First-principles data

missing O atom with N added, near the boundary of amorphous SiO2 on amorphous InGaZnO4 (5.6 Å into the a-SiO2 from interface 1) was studied in HISS (remark: one site in one model; a metastable level in HSE06; the same calculation in HSE06 missed its lab check), where its (+2/+1) charge transition level above the VBM of amorphous InGaZnO4 equals 2.25 eV and its (+1/0) charge transition level above the VBM of amorphous InGaZnO4 equals 1.29 eV.

missing O atom with N added, near the boundary of amorphous Al2O3 on amorphous InGaZnO4 (0.6 Å into the a-Al2O3 from interface 1) was studied in TASK (remark: one site in one model; the passivant doesn't stay bonded at the defect; includes a wider rearrangement of the stack; its depth differs with its charge; the same calculation in HSE06 missed its lab check), where its (+4/-1) charge transition level above the VBM of amorphous InGaZnO4 equals 1.00 eV.